Calculated properties

crystal & case & theory & remark & zero phonon line (hole capture at charge 0) [eV] & relaxation energy (hole capture at charge 0) [eV] & emission peak if radiative (hole capture at charge 0) [eV] & emission width at 300 K (hole capture at charge 0) [eV] \\
\hline
2H-WS2 & Au interstitial (Au_{i}) & HSE06 hybrid DFT & a lower state may be missing; a charge may not be stable; this method missed its lab check on levels & 1.33 & 0.27 & 1.07 & 0.28 \\